Calculated properties

At the vdW-DF-cx level, Sn5O6 [P21/c] (+2.4% uniaxial strain along [001]) shows a hole effective mass (harmonic mean over directions) of 0.773 m0.
At the r2SCAN level, BaPbSn2O6 [No. 38] (-1% biaxial strain in the (001) plane) shows an E(ε) − E(0) of 2.830 meV/atom and a mean in-plane stress σ∥ (positive = tensile) of -3.311 GPa.